formula, symmetry, method, result
CaGa2Al4, P42/mnm, r²SCAN, bulk modulus 70 GPa
C₆H₄Cl₂O₂S, "P2₁/c, monoclinic", r²SCAN+rVV10, "electrons per atom (filled shells, C 2p) 2.5; band centre from the valence band top (filled shells, C 2p) -5.86 eV; electrons per atom (filled shells, H 1s) 0.7; band centre from the valence band top (filled shells, H 1s) -6.03 eV; electrons per atom (filled shells, O 2p) 4.3; band centre from the valence band top (filled shells, O 2p) -5.30 eV"
CuNi₄Sb, "C2/m, monoclinic", r²SCAN, "electrons per atom (filled shells, Sb 5p) 3.6; band centre from the Fermi level (filled shells, Sb 5p) -5.37 eV"
Mo₃RbSe₃, "P6₃/m, hexagonal", r²SCAN, field gradient Vzz (Rb) 2.40 ×10²¹ V/m²; field gradient's asymmetry (Rb) 0.00; quadrupole coupling size (Rb) 7.74 MHz; highest NQR line (Rb) 3.87 MHz; field gradient Vzz (Mo) -6.48 ×10²¹ V/m²; field gradient's asymmetry (Mo) 0.73
Co₂SrC₂, "I4/mmm, tetragonal", HSE, theoretical band gap 0.0 eV
NiCsH₃, "P6₃/mmc, hexagonal", r²SCAN, "electrons per atom (filled shells, Cs 5p) 6.0; band centre from the valence band top (filled shells, Cs 5p) -9.48 eV; electrons per atom (filled shells, Ni 3d) 8.8; band centre from the valence band top (filled shells, Ni 3d) -1.98 eV; electrons per atom (filled shells, H 1s) 1.4; band centre from the valence band top (filled shells, H 1s) -4.47 eV"
Fe₅B₂, "Cmmm, orthorhombic", r²SCAN, energy of formation -0.2 eV/atom
Ag₃GdP₂S₈, "C2/c, monoclinic", r²SCAN, "electrons per atom (filled shells, S 3p) 4.6; band centre from the valence band top (filled shells, S 3p) -2.91 eV"